First-principles data

## AuPt₆As (Fm3̄m), on the lattice of Pt6AuSb
SCAN results
electronic density of states near the Fermi level (within about 0.2 eV): 0.908 states/eV per atom

## ZrTi₂S₄Se₂ (P3m1), -1% biaxial strain in the (0001) plane
r2SCAN+D3(BJ) results
unit-cell parameter a: 3.508 Å
c-axis lattice parameter: 17.64 Å
ρ: 4.181 g/cm3
nearest-neighbor distance averaged over all atoms: 2.489 Å
shortest S–neighbor distance in the first coordination shell: 2.416 Å
longest S–neighbour distance in the first coordination sphere: 2.514 Å